First-principles data

Compound, System, Theory, Remark, Result
a-In–Ga–Zn–O with cation ratio In:Ga:Zn = 1:2:1, "O atom (bonded to 2 Ga and 1 Zn; 2.52 Å from the defect) at interstitial H (charge -1; as a hydroxyl; nearest metals Ga at 2.3 Å, Zn at 2.3 Å, In at 2.6 Å, Ga at 2.8 Å and Ga at 3.0 Å)", LAK on r2SCAN geometries, "such values missed their lab check; a learned potential made the glass; it may ionize in a larger cell; metals trap two of the electrons, and in HSE06 such forms are almost never as stable as charge +1", nuclear quadrupole coupling constant C_Q of ¹⁷O 5.32 MHz
H–Si(100)(2×1) with one Si–H bond per dimer atom, "band of the Si-H stretch of SiH bonded to three Si (4 modes per cell) at the reacting site after the step Si-H* + MoCl5 → Si-MoCl4* + HCl, supercell cross-section 1.2 nm²", rev-vdW-DF2, not checked against measurements; the product may have lower forms, infrared intensity per cell for polarization perpendicular to the surface 14 km/mol
Al substituting for Hf at the 180° domain wall on (110) in ferroelectric orthorhombic (Pca2_1) Hf0.5Zr0.5O2, "with the tetragonal pattern reversed and the polar layers in register, cations ordered in planes that alternate along c, charge -1, defect at (0.5, 0.5, 0) of the non-polar parent's cell, one defect per 74 Å² of wall, wall moving with oxygen crossing the cation plane", r2SCAN+rVV10, "not checked against measurements; depends on the cell's width; uncorrected for its images' field, which can attract the wall", "activation energy for the domain wall to step through the defect (easier direction) 0.271 eV; domain-wall step barrier through the defect, harder direction 0.507 eV; largest overall uphill energy for the domain wall to get past the defect, easier of the two directions 0.457 eV; highest overall energy barrier for domain-wall motion past the defect in the harder direction 0.613 eV"
adsorbed Zr monomer on graphene, -, rev-vdW-DF2, the same calculation in r2SCAN+rVV10 missed its lab check on barriers, activation energy for adatom hopping along the easiest direction 0.588 eV